First-principles data

[GW (G0W0@HSE06)] MoSeTe (P63mc), sheet, 1 layer: theoretical smallest direct gap = 2.196 eV
[hybrid DFT (HSE06)] Cl4Cu2KLi(100) slab (I222), 12.7 Å thick layer: theoretical smallest direct gap = 4.048 eV
[HISS] H6Li2Pt(111) slab (Fm-3m), 7.6 Å thick layer: theoretical smallest direct gap = 5.366 eV
[DFT (r2SCAN)] SrO2 (Immm), (100) surface, 10.5 Å film: theoretical smallest direct gap = 2.334 eV